Calculated properties

formula	system	functional	remark	result
the aqueous oxidation of the Ge-H bond of Ge(SiH3)(OH)2-H (a cluster model of SiGe) by H2O2	3 further explicit waters, etchant at 1 mol/L, multistep oxidation	PBE0-D3(BJ)/SMD//B3LYP-D4	this method missed its lab check	ΔG of the reactant complex vs. separated reactants (25 °C) 14.0 kJ mol⁻¹; ΔGIM relative to the sum of the isolated reactants (adduct intermediate, T = 25 °C) 80.4 kJ mol⁻¹; ΔG(TS2) vs. separated reactants (H–O forming, Ge–H and O–O breaking, 25 °C) 133.5 kJ mol⁻¹; relative Gibbs energy of the post-reaction complex (25 °C, separated reactants as zero) -364.9 kJ mol⁻¹
aqueous oxidation of the Si-H bond of Si(SiH₃)₂(OH)-H (a cluster model of silicon) by peracetic acid with HF	3 extra waters included explicitly, relative to the preassociated etchant at 1 M, multistep oxidation path	PBE0-D3(BJ)/SMD//B3LYP-D4	this method missed its lab check	ΔG of the reactant complex vs. separated reactants (25 °C) 9.1 kJ mol⁻¹; ΔG(INT1, adduct) at 25 °C relative to separated reactants 54.2 kJ mol⁻¹; ΔG(TS2, 4 H transfers) vs. separated reactants at 25 °C 57.2 kJ mol⁻¹; second-intermediate free energy referenced to the free reactants (adduct, 25 °C) 38.7 kJ mol⁻¹; Gibbs energy of the third transition state relative to the separated reactants (H-O forms, Si-H breaks, O-O breaks and 3 H transfers, 25 °C) 88.5 kJ/mol; relative Gibbs energy of the post-reaction complex (25 °C, separated reactants as zero) -424.5 kJ mol⁻¹
the aqueous cleavage of the Si-Si bond of Si(OH)3-SiH2SiH3 (a cluster model of silicon) by OH⁻	3 further explicit waters, etchant at 1 mol/L, associative path	LC-ωPBE-D3(BJ)/SMD//B3LYP-D4	this method missed its lab check	ΔG of the reactant complex vs. separated reactants (25 °C) -10.5 kJ mol⁻¹; Gibbs energy of activation Δ‡G for TS1 measured from the isolated reactants (formation of the Si-O bond, 25 °C) 39.1 kJ mol⁻¹; ΔG(INT1, adduct) at 25 °C relative to separated reactants 10.7 kJ mol⁻¹; ΔG_TS2 (Si-Si breaking, T = 25 °C, relative to the free reactants) 30.5 kJ mol⁻¹; Gibbs energy of the 2nd intermediate with respect to the infinitely separated reactants at 25 °C (bond ruptured, new group attached to the centre) -8.0 kJ mol⁻¹; G(TS3, H transfer) − G(isolated reactants) at 25 °C -3.2 kJ mol⁻¹
the aqueous cleavage of the B-O bond of [BF3-OSiH3]⁻ (a cluster model of borosilicate glass) by water (helped by H3PO4)	3 further explicit waters, etchant at 1 mol/L, direct path with no adduct	ωB97M-V/SMD//B3LYP-D4	this method missed its lab check	ΔG of the reactant complex vs. separated reactants (25 °C) 11.8 kJ mol⁻¹; G_rel(TS) referenced to separated reactants, B-O bond making, B-O bond breaking plus H transfer, 25 °C 121.3 kJ mol⁻¹; relative Gibbs energy of the post-reaction complex (25 °C, separated reactants as zero) 21.5 kJ mol⁻¹
the aqueous cleavage of the Si-O bond of Si(OH)3-OSi(OH)F2 (a cluster model of SiO2) by HF2⁻	3 further explicit waters, etchant at 1 mol/L, associative path	ωB97M-V/SMD//B3LYP-D4	this method missed its lab check	ΔG of the reactant complex vs. separated reactants (25 °C) -4.7 kJ mol⁻¹; ΔGIM relative to the sum of the isolated reactants (adduct intermediate, T = 25 °C) 3.1 kJ mol⁻¹
Si-O bond cleavage of cluster Si(CF₃)(OH)₂-OSiH₃ (modelling a low-k film or a silane monolayer) by aqueous F⁻	3 extra explicit H2O, [etchant] = 1 M, associative pathway	PBE0-D3(BJ)/SMD//B3LYP-D4	this method missed its lab check	ΔG of the reactant complex vs. separated reactants (25 °C) 0.3 kJ mol⁻¹; Gibbs energy of activation Δ‡G for TS1 measured from the isolated reactants (formation of the Si-F bond, 25 °C) 23.2 kJ mol⁻¹; ΔGIM relative to the sum of the isolated reactants (adduct intermediate, T = 25 °C) -13.3 kJ mol⁻¹; ΔG of TS2 vs. separated reactants (Si–O cleavage, 25 °C) 56.0 kJ mol⁻¹; relative Gibbs energy of the post-reaction complex (25 °C, separated reactants as zero) -0.5 kJ mol⁻¹
the aqueous cleavage of the Ge-Si bond of GeH(SiH3)2-SiH3 (a cluster model of SiGe) by HF2⁻ with NH4⁺	3 further explicit waters, etchant at 1 mol/L, its parts already together, direct path with no adduct	PBE0-D3(BJ)/SMD//B3LYP-D4	this method missed its lab check	ΔG of the reactant complex vs. separated reactants (25 °C) 25.4 kJ mol⁻¹; Gibbs energy at 25 °C of the activated complex (forming Ge···F, breaking Ge···Si, transfer of H) minus that of the isolated reactants 180.0 kJ mol⁻¹; relative Gibbs energy of the post-reaction complex (25 °C, separated reactants as zero) 47.3 kJ mol⁻¹
Sn–N bond scission in Sn(OH)₃-NHSn(OH)₃ (oxidized Sn nitride surface cluster) by aqueous HF in the presence of H₃O⁺	reactants plus 3 explicit H2O, preformed etchant complex conc. 1 M, incoming group attaches to the metal first	PBE0-D3(BJ)/SMD//B3LYP-D4	this method missed its lab check; includes the metal's uptake of water; the metal may hold too few waters; forms with a further bridge, which can be much lower, were left out	ΔG of the reactant complex vs. separated reactants (25 °C) -118.0 kJ mol⁻¹; G(TS2) − G(separated reactants) for Sn–N bond breaking with H transfer at 25 °C -67.6 kJ mol⁻¹; relative Gibbs energy of the post-reaction complex (25 °C, separated reactants as zero) -174.5 kJ mol⁻¹
aqueous Ge-Si oxidation by CH3CO3H (SiGe cluster model: Ge(OH)F₂-SiH₃)	reactants plus 3 explicit H2O, etchant conc. 1 M, multistep oxidative route	ωB97M-V/SMD//B3LYP-D4	this method missed its lab check	ΔG of the reactant complex vs. separated reactants (25 °C) 18.9 kJ mol⁻¹; Gibbs energy of the first intermediate relative to the separated reactants (with the bond broken and nothing in its place, 25 °C) -14.2 kJ/mol; ΔG(TS2, 2 H transfers) vs. separated reactants at 25 °C -12.4 kJ mol⁻¹; ΔG(INT2) vs. separated reactants (bond broken, site left vacant, 25 °C) -37.1 kJ mol⁻¹; Gibbs energy of the third transition state relative to the separated reactants (2 Ge-O bonds form, O-O breaks and H transfer, 25 °C) 28.5 kJ/mol; relative Gibbs energy of the post-reaction complex (25 °C, separated reactants as zero) -426.3 kJ mol⁻¹
aqueous-phase Si–F bond cleavage by H2O in a Si(SiH₃)₃–F cluster representing silicon after halogen etching	+2 explicit H2O, pure H2O, associative	DLPNO-CCSD(T)/CBS//B3LYP-D4 plus ωB97M-V/SMD solvation	this method missed its lab check	ΔG of the reactant complex vs. separated reactants (25 °C) 26.0 kJ mol⁻¹; Gibbs energy of activation Δ‡G for TS1 measured from the isolated reactants (formation of the Si-O bond, 25 °C) 82.9 kJ mol⁻¹; ΔG(INT1, adduct) at 25 °C relative to separated reactants 78.1 kJ mol⁻¹; second-intermediate free energy referenced to the free reactants (adduct, 25 °C) 94.6 kJ mol⁻¹; G(TS3) − G(separated reactants) at 25 °C for Si–F bond breaking with 2 H transfers 100.1 kJ mol⁻¹; relative Gibbs energy of the post-reaction complex (25 °C, separated reactants as zero) 37.4 kJ mol⁻¹
H₃PO₄ attack on a WO₂(OH)-OWO₂OH cluster representing WO₃ with W–O bond rupture in aqueous medium	+1 explicit H₂O, etchant 1 mol/L, metal coordinates the incoming group first	PBE0-D3(BJ)/SMD//B3LYP-D4	this method missed its lab check; includes the metal's uptake of water; the metal may hold too few waters; forms with a further bridge, which can be much lower, were left out	ΔG of the reactant complex vs. separated reactants (25 °C) -17.4 kJ mol⁻¹; Gibbs energy of activation Δ‡G for TS1 measured from the isolated reactants (formation of the W-O bond, 25 °C) -13.2 kJ mol⁻¹; ΔG for forming the first intermediate, with the bond unbroken and a new non-water ligand on the metal, from the separate reactants at 25 °C -28.1 kJ mol⁻¹; ΔG of TS2 vs. separated reactants (W–O formation, 25 °C) -8.1 kJ mol⁻¹; ΔG(separated reactants → Int2) at 25 °C, with the bond still intact and a new ligand other than water on the metal -12.7 kJ mol⁻¹; free energy at 25 °C of the third activated complex (cleavage of the W-O bond) with the separated reactants taken as zero 7.4 kJ mol⁻¹
aqueous-phase HF₂⁻ attack cleaving the Mo–N linkage of the MoO₂(OH)-NHMoO₂OH cluster representing an oxidized molybdenum nitride surface	plus 3 explicit H2O, etchant conc. 1 M, route beginning with attachment of the incoming group to the metal	ωB97M-V/SMD//B3LYP-D4	this method missed its lab check; includes the metal's uptake of water; the metal may hold too few waters; forms with a further bridge, which can be much lower, were left out	ΔG of the reactant complex vs. separated reactants (25 °C) -34.1 kJ mol⁻¹; Gibbs energy of activation Δ‡G for TS1 measured from the isolated reactants (formation of the Mo-F bond, 25 °C) -13.2 kJ mol⁻¹; ΔG(INT) relative to isolated reactants (bond unbroken, new metal-bound group other than H₂O, T = 25 °C) -32.5 kJ mol⁻¹; ΔG of TS2 vs. separated reactants (Mo–N cleavage, 25 °C) -26.7 kJ mol⁻¹; relative Gibbs energy of the post-reaction complex (25 °C, separated reactants as zero) -107.8 kJ mol⁻¹
acidic Si–O hydrolysis (cluster: SiH(GeH₃)₂-OH, model for: SiGe, etchant: aq. H₃O⁺)	3 extra explicit H2O, [etchant] = 1 M, associative pathway	LC-ωPBE-D3(BJ)/SMD//B3LYP-D4	this method missed its lab check; probably too high, as the hydronium must stay beside the bond	ΔG of the reactant complex vs. separated reactants (25 °C) 28.2 kJ mol⁻¹; Gibbs free energy of the first transition state (Si-O bond formation and H transfer) relative to the separated reactants at 25 °C 54.5 kJ mol⁻¹; ΔGIM relative to the sum of the isolated reactants (adduct intermediate, T = 25 °C) 44.4 kJ mol⁻¹; G(TS2) − G(separated reactants) for Si–O bond breaking with H transfer at 25 °C 54.4 kJ mol⁻¹
aqueous oxidation of the Si-P bond of SiH2(OH)-PH2 (a cluster model of phosphorus-doped silicon) by H2O2 with HF	3 extra waters included explicitly, relative to the preassociated etchant at 1 M, multistep oxidation path	LC-ωPBE-D3(BJ)/SMD//B3LYP-D4	this method missed its lab check	ΔG of the reactant complex vs. separated reactants (25 °C) 19.3 kJ mol⁻¹; Gibbs free energy of the first transition state (Si-O bond formation and 2 H transfers) relative to the separated reactants at 25 °C 44.2 kJ mol⁻¹; ΔGIM relative to the sum of the isolated reactants (adduct intermediate, T = 25 °C) 44.8 kJ mol⁻¹; ΔG_rel(TS2) vs. separated reactants, P-O making, Si-P and O-O breaking, 3 H transfers, 25 °C 112.4 kJ mol⁻¹; relative Gibbs energy of the post-reaction complex (25 °C, separated reactants as zero) -421.8 kJ mol⁻¹